r2SCAN meta-GGA predicts that Rb2In3Re5O20 [C2] has a shear modulus of 7 GPa and a Young's modulus of 18 GPa.

r2SCAN meta-GGA predicts that Ru15Os16IrSi32 [Im-3m] has a shear modulus of 142 GPa and a Young's modulus of 369 GPa.

r²SCAN+rVV10 gives ThPaC2 [R-3m] a shear modulus of 82 GPa and a Young's modulus of 210 GPa.

r2SCAN meta-GGA gives Hf4AlC3 [P6_3/mmc] a shear modulus of 144 GPa and a Young's modulus of 340 GPa.